Calculated properties

Q: What does a collision-limit estimate on ωB97M(2)//PBE0-D3(BJ) give for the gas-phase reaction P(OH)3 → P(OH)2 + OH (remark: not checked against measurements)?
A: The maximum possible log10 k∞ at 200 °C, k∞ in s⁻¹ is -30.4, the maximum possible log10 k∞ at 300 °C, k∞ in s⁻¹ is -21.9 and the maximum possible log10 k∞ at 400 °C, k∞ in s⁻¹ is -15.9.

Q: What does a collision-limit estimate on ωB97M-V//PBE0-D3(BJ) give for the gas-phase reaction [GaMe2Br]2 → 2 GaMe2Br (remark: not checked against measurements)?
A: The maximum possible log10 k∞ at 200 °C, k∞ in s⁻¹ is 8.1, the maximum possible log10 k∞ at 300 °C, k∞ in s⁻¹ is 9.9 and the maximum possible log10 k∞ at 400 °C, k∞ in s⁻¹ is 11.2.

Task: estimate the a collision-limit estimate on ωB97M(2)//PBE0-D3(BJ) result for the gas-phase reaction [InEt]2 → 2 InEt (remark: not checked against measurements; at the collision or kT/h limit).
Answer: maximum possible log10 k∞ at 200 °C, k∞ in s⁻¹ 13.0 and maximum possible log10 k∞ at 300 °C, k∞ in s⁻¹ 13.1

Q: What does a collision-limit estimate on ωB97M(2)//PBE0-D3(BJ) give for the gas-phase reaction Ca(dmp)2 → Ca(dmp) + dmp (dmp: 3-dimethylaminopropyl) (remark: not checked against measurements)?
A: The maximum possible log10 k∞ at 200 °C, k∞ in s⁻¹ is -9.8, the maximum possible log10 k∞ at 300 °C, k∞ in s⁻¹ is -4.4 and the maximum possible log10 k∞ at 400 °C, k∞ in s⁻¹ is -0.6.

Q: What does a collision-limit estimate on r²SCAN-D4//PBE0-D3(BJ) give for the gas-phase reaction [Mg(NiPr2)2]2 → 2 Mg(NiPr2)2 (remark: not checked against measurements)?
A: The maximum possible log10 k∞ at 200 °C, k∞ in s⁻¹ is 3.8, the maximum possible log10 k∞ at 300 °C, k∞ in s⁻¹ is 6.9 and the maximum possible log10 k∞ at 400 °C, k∞ in s⁻¹ is 9.0.

Q: What does a collision-limit estimate on CCSD(T)//PBE0-D3(BJ) give for the gas-phase reaction Pd(PMe3)3 → Pd(PMe3)2 + PMe3 (remark: not checked against measurements)?
A: The maximum possible log10 k∞ at 200 °C, k∞ in s⁻¹ is 8.9, the maximum possible log10 k∞ at 300 °C, k∞ in s⁻¹ is 10.5 and the maximum possible log10 k∞ at 400 °C, k∞ in s⁻¹ is 11.6.

Q: What does a collision-limit estimate on PBE0-D3(BJ) give for the gas-phase reaction GaHMe2 → GaMe2 + H (remark: not checked against measurements)?
A: The maximum possible log10 k∞ at 200 °C, k∞ in s⁻¹ is -19.1, the maximum possible log10 k∞ at 300 °C, k∞ in s⁻¹ is -12.8 and the maximum possible log10 k∞ at 400 °C, k∞ in s⁻¹ is -8.4.

Task: estimate the a collision-limit estimate on ωB97M(2)//PBE0-D3(BJ) result for the gas-phase reaction [Ti(NH2)4]2 → 2 Ti(NH2)4 (remark: not checked against measurements).
Answer: maximum possible log10 k∞ at 200 °C, k∞ in s⁻¹ 8.4, maximum possible log10 k∞ at 300 °C, k∞ in s⁻¹ 10.7 and maximum possible log10 k∞ at 400 °C, k∞ in s⁻¹ 12.3

Task: estimate the a collision-limit estimate on ωB97M(2)//PBE0-D3(BJ) result for the gas-phase reaction WCl5(SH) → WCl5 + SH (remark: not checked against measurements; spin-orbit coupling is treated only roughly).
Answer: maximum possible log10 k∞ at 200 °C, k∞ in s⁻¹ 1.9, maximum possible log10 k∞ at 300 °C, k∞ in s⁻¹ 4.7 and maximum possible log10 k∞ at 400 °C, k∞ in s⁻¹ 6.6

Task: estimate the a collision-limit estimate on r²SCAN-D4//PBE0-D3(BJ) result for the gas-phase reaction GaMe2(NH2) → GaMe(NH2) + Me (remark: not checked against measurements).
Answer: maximum possible log10 k∞ at 200 °C, k∞ in s⁻¹ -14.3, maximum possible log10 k∞ at 300 °C, k∞ in s⁻¹ -8.6 and maximum possible log10 k∞ at 400 °C, k∞ in s⁻¹ -4.6

Task: estimate the a collision-limit estimate on r²SCAN-D4//PBE0-D3(BJ) result for the gas-phase reaction RuO3 → RuO2 + O (remark: not checked against measurements).
Answer: maximum possible log10 k∞ at 200 °C, k∞ in s⁻¹ -35.7, maximum possible log10 k∞ at 300 °C, k∞ in s⁻¹ -26.4 and maximum possible log10 k∞ at 400 °C, k∞ in s⁻¹ -19.9

Q: What does a collision-limit estimate on r²SCAN-D4//PBE0-D3(BJ) give for the gas-phase reaction AlMe2(NC4H8) → AlMe2 + NC4H8 (NC4H8: pyrrolidino) (remark: not checked against measurements)?
A: The maximum possible log10 k∞ at 200 °C, k∞ in s⁻¹ is -20.6, the maximum possible log10 k∞ at 300 °C, k∞ in s⁻¹ is -13.6 and the maximum possible log10 k∞ at 400 °C, k∞ in s⁻¹ is -8.7.

Q: What does a collision-limit estimate on ωB97M(2)//PBE0-D3(BJ) give for the gas-phase reaction AlH2(OMe) → AlH2 + OMe (remark: not checked against measurements)?
A: The maximum possible log10 k∞ at 200 °C, k∞ in s⁻¹ is -35.6, the maximum possible log10 k∞ at 300 °C, k∞ in s⁻¹ is -26.2 and the maximum possible log10 k∞ at 400 °C, k∞ in s⁻¹ is -19.7.

Task: estimate the a collision-limit estimate on r²SCAN-D4//PBE0-D3(BJ) result for the gas-phase reaction Ti(NMe2)2(OH)2 → Ti(NMe2)2(OH) + OH (remark: not checked against measurements).
Answer: maximum possible log10 k∞ at 200 °C, k∞ in s⁻¹ -34.2, maximum possible log10 k∞ at 300 °C, k∞ in s⁻¹ -25.1 and maximum possible log10 k∞ at 400 °C, k∞ in s⁻¹ -18.7

Task: estimate the a collision-limit estimate on PBE0-D3(BJ) result for the gas-phase reaction GaMe2(O2CH) → GaMe2 + O2CH (remark: not checked against measurements).
Answer: maximum possible log10 k∞ at 200 °C, k∞ in s⁻¹ -31.9, maximum possible log10 k∞ at 300 °C, k∞ in s⁻¹ -23.0 and maximum possible log10 k∞ at 400 °C, k∞ in s⁻¹ -16.7

Q: What does a collision-limit estimate on ωB97M-V//PBE0-D3(BJ) give for the gas-phase reaction SiMe3(OH) → SiMe2(OH) + Me (remark: not checked against measurements)?
A: The maximum possible log10 k∞ at 200 °C, k∞ in s⁻¹ is -25.2, the maximum possible log10 k∞ at 300 °C, k∞ in s⁻¹ is -17.6 and the maximum possible log10 k∞ at 400 °C, k∞ in s⁻¹ is -12.2.